Computed values

| formula | system | functional | exfoliation energy per unit area from dispersion-uncorrected HSE06 [meV/Å^2] |
|---|---|---|---|
| bismoclite (BiClO) | scheme: MBD-FI, parts: layers | HSE06 without dispersion (on r2SCAN+rVV10's structures) | 0.0 |